delta3-MoN, C at the N position (CN) (site 2 of 2), 1/16 substitution
functional: DFT (PBE)
near-Fermi-level density of states (DOS, window half-width ≈ 0.4 eV): 0.426 states/eV per atom

Ti3Pt3Ge2Si in P3m1
functional: PET-OMat-S (machine-learned potential)
mean atomic volume: 17.6 Å3/atom

NbSi3C4 in P3m1, neutral vacant Si site (VSi) (site 1 of 3), 32-atom supercell
functional: r2SCAN meta-GGA
near-Fermi-level density of states (DOS, window half-width ≈ 0.4 eV): 0.282 states/eV per atom

C in Fd-3m, (111) surface plane, d_slab = 10.3 Å, hydrogen termination
functional: PBE0@PBE
electron affinity: 0.42 eV

GaTe, neutral Ga-on-Te antisite defect (GaTe) in a sheet, 36-atom host supercell, Te-rich regime
functional: DFT (PBEsol)
formation energy: 2.78 eV

Janus SnSSe in P3m1, neutral Sn interstitial, under +0.8% of biaxial strain in the (0001) plane, 27-atom cell
functional: r2SCAN meta-GGA
calculated E_gap (HOMO-LUMO): 0.063 eV

TiTaSi4 in F222, (110) surface, 8.3 Å film
functional: r2SCAN meta-GGA
E_vac − EF: 4.19 eV

GeSi3 in P2/m, neutral vacant Si site (VSi) (next to 4 Si), 32-atom supercell
functional: DFT (PBEsol)
remark: doubtful
net magnetic moment of the simulation cell (spin only): 0.103 Bohr magnetons
largest atomic spin magnetic moment: 0.020 Bohr magnetons

NaBiO2 in C2/c, (001) surface, 7.2 Å film
functional: PET-OMAD-S+D3(BJ) (machine-learned potential)
γ_surf: 0.74 J/m²

Mg2ZnO3 in Immm, (001) surface plane, 9.1 Å thick
functional: DFT (PBEsol)
remark: doubtful: it includes the strain energy of another functional's geometry
γ_surf: 2.15 J/m²

Pd4Al3Ge in R3, Si at the Ge position (SiGe), 1/4 substitution
functional: r2SCAN meta-GGA
remark: doubtful: it includes the strain energy of another functional's geometry
substitution energy E_sub: -0.36 eV

In2GaAlN4 in Pm
functional: DFT (PBE)
average distance d_avg from Ga to the 4 nearest atoms: 1.981 Å
average distance d_avg from In to the 4 nearest atoms: 2.175 Å